Simulation summary

Within r2SCAN, cubic Ba2IrNbO6 (Fm-3m, no. 225) is found to have a static dielectric constant of 22.

rhombohedral Co3CuMg2O8 (R3m, no. 160) was studied in r²SCAN+U and HSE06, where its static dielectric constant equals 14.

Within r2SCAN, rhombohedral AlO6ScZn3 (R3m, no. 160) is found to have a static dielectric constant of 11.

Within r²SCAN and r²SCAN+rVV10, orthorhombic CsCp (C5H5Cs) (Pnma, no. 62) is found to have a static dielectric constant of 4.

BaCu3InS4 (Ama2) was studied in r2SCAN, where its static dielectric constant equals 13.

Within r2SCAN, rhombohedral LaOF (R-3m) is found to have a static dielectric constant of 14.

monoclinic FeO7P2Sr (P21/c, no. 14) was studied in r²SCAN+U and HSE06, where its static dielectric constant equals 7.

Within r2SCAN, half-Heusler CoSnV is found to have a static dielectric constant of 44.

monoclinic CdC4N2H4Cl2 (C2/m, no. 12) was studied in r²SCAN and r²SCAN+rVV10, where its static dielectric constant equals 5.

monoclinic Ca2InO6Ru (P21/c, no. 14) was studied in r²SCAN and HSE06, where its static dielectric constant equals 20.

orthorhombic Ca5F2N4Ti (Amm2, no. 38) was studied in r2SCAN, where its static dielectric constant equals 12.

triclinic PS2ScSe2 (P-1, no. 2) was studied in r²SCAN and r²SCAN+rVV10, where its static dielectric constant equals 9.

orthorhombic titanium(III) oxide chloride (TiOCl) (Pmmn, no. 59) was studied in r²SCAN+U+rVV10 and HSE06, where its static dielectric constant equals 11.

orthorhombic perovskite NdO3Rh was studied in r2SCAN, where its static dielectric constant equals 18.

monoclinic CaMg4S5 (C2/m, no. 12) was studied in r2SCAN, where its static dielectric constant equals 15.

rhombohedral CaMgO6Ti2 (R3, no. 146) was studied in r2SCAN, where its static dielectric constant equals 19.